Compound, Symmetry, System, Method, Remark, Top optical phonon [cm⁻¹]
AuCuSb, F4̄3m, -, GGA-PBEsol, without LO-TO splitting, 154
SrInSn, P6₃mc, lattice fixed to that of SrHgSn, r²SCAN, without LO-TO splitting, 155
CdZn₃Se₂Te₂, Pm, (010) in-plane biaxial strain of -1.2%, PET-MAD-S 1.6 (machine-learned potential), without LO-TO splitting, 214
Sc₆Al₂CO, Fm3̄m, -, HSE06, without LO-TO splitting, 572
AgSO3, P21/m, -, HSE06, doubtful: this method may have relaxed the cell to another structure than the given one; without LO-TO splitting, 1151
BAl₃PSb₃, R3m, -, GGA-PBEsol, without LO-TO splitting, 560
In₄AlP₄As, Imm2, (010) in-plane biaxial strain of +3%, PET-OMAD-S (machine-learned potential), without LO-TO splitting, 373
RbLiZnF6, P312, on the lattice of RbLiHgF6, WC, without LO-TO splitting, 405
V₂GaC, P6₃/mmc, (0001) in-plane biaxial strain of +1.5%, r²SCAN, without LO-TO splitting, 683
PbCO₂Cl, C2/m, "+2% (010) biaxial strain, out-of-plane dimension fixed", GGA-PBEsol, without LO-TO splitting, 1627
HfCu₃S₄, P4̄3m, lattice fixed to that of HfAg₃S₄, HISS, without LO-TO splitting, 407
YSc3C2S2, P3m1, -, GGA-PBEsol, without LO-TO splitting, 584
Mg₂LaCdP₃, P6₃/mmc, lattice fixed to that of Mg₂LaZnP₃, PET-MAD-S 1.6 (machine-learned potential), without LO-TO splitting, 372
Zn₅STe₄, R3m, +2.25% shear deformation between [112̄0] and [0001], HSE06, without LO-TO splitting, 305
CuAlSe2, P42/m, +2.25% biaxial strain in the (001) plane, MACE-MPA-0 (machine-learned potential), without LO-TO splitting, 395
Ca₆InGaO₂, Fm3̄m, under 1 GPa, HSE06, without LO-TO splitting, 340